| Compound | Case | Functional | Remark | Result |
|---|---|---|---|---|
| amorphous InGaZnO4 of low density (5.24 g/cm³) | In atom (neighbours O at 2.05, 2.09, 2.13, 2.16 and 2.27 Å; nearest metal Ga at 2.88 Å; 3.35 Å from the defect) at an O vacancy holding two H (charge +1; as two H on metals; the missing O was bonded to 2 Ga and 2 Zn; nearest metals Ga at 1.8 Å, Zn at 2.1 Å, Ga at 2.7 Å, Zn at 3.0 Å and Zn at 3.6 Å) | HSE06 on r²SCAN geometries | a learned potential made the glass; the structure isn't a minimum in HSE06; this method's Ga and In couplings were 30 to 70% too small in two measured radicals; the isotropic part lacks core polarization; this form is never the stable one in HSE06 | isotropic part of the ¹¹⁵In hyperfine tensor -32.7 MHz; principal value of A(¹¹⁵In) with the smallest magnitude -31.5 MHz; principal ¹¹⁵In hyperfine coupling constant of intermediate magnitude -32.1 MHz; ¹¹⁵In hyperfine coupling tensor principal component (largest in magnitude) -34.4 MHz |
| methyl-functionalized amorphous SiO₂ (model of SiOCH) with 2.8 Si-CH₃/nm² and 1.4 OH/nm² | bis(ethylcyclopentadienyl)ruthenium adsorbed on a full inhibitor layer of tris(dimethylamino)(methyl)silane (bound by SiMe(NMe2)3 + H* → SiC5H15N2* + C2H7N; 0.7 per nm²), 1.45 nm² supercell, gas pressure 10 Pa | transition-state theory on ωB97M-V//r²SCAN+rVV10 | not checked against measurements; one patch of a glass that a learned potential made; the slab may have a lower form; with estimated vibrations | log10 of the equilibrium fractional coverage by the intact molecule at 250 °C, ignoring reactions -7.4 |